Simulation summary

Calculations on the Cl-Ga pair (ClO–GaZr) in monoclinic ZrO2 (charge -1, spin 1/2, on the O site with 3 Zr at a mean 2.09 Å, about C1 symmetry, nucleus: Zr with 7 O at 2.05 to 2.30 Å, 3.29 Å from the atom with the most spin) with PBEsol on HSE06 geometries (remark: not checked against measurements; this charge is never the stable one) yield a C_Q(⁹¹Zr) of -20.7 MHz.